Calculated properties

[TASK on r2SCAN+rVV10 geometries] orthorhombic (Pca2_1) HfO2(001) ferroelectric capacitor with B-terminated TiB2(0001) electrodes at zero bias, monodomain ferroelectric 8 cation layers thick, AlB2-phase TiB2 strained to be commensurate with it, sharp interfaces, zero of polarization at cubic fluorite (remark: not checked against measurements): out-of-plane electric field in the film (negative if it opposes the polarization) = 5.3 MV/cm
[TASK on r2SCAN+rVV10 geometries] shorted metal-ferroelectric-metal structure of Pca2_1 Hf0.5Zr0.5O2(001) with W(110) as top and bottom electrodes, up-polarized monodomain film of 8 cation planes, chemically ordered, abrupt contacts, mismatch taken up by straining the bcc W, cubic fluorite as the zero of P, top contact with a complete Y layer replacing the outermost cations and 1/2 O missing per cation replaced (remark: not checked against measurements): out-of-plane electric field in the film (negative if it opposes the polarization) = -2.5 MV/cm